We ran r²SCAN+rVV10 on a surface Si atom (bonded to 3 Co and 2 Si, and to N of the adsorbate; 0.1 Å above the adsorbate-free surface's top heavy atom; one of 3 alike) beside intact adsorbed Zr(NMe2)4 on bare CoSi2(111) slab whose topmost trilayer is Si–Co–Si (adsorbed at an areal density of 0.91/nm²) and found that its smallest bonded Si–Co distance is 2.26 angstrom, its d_max(Si–Co) is 2.30 angstrom, its Si-Si bond length (min) is 2.58 angstrom, its maximum Si–Si bond length is 2.60 angstrom and its bond length between surface Si and adsorbate N is 1.86 angstrom.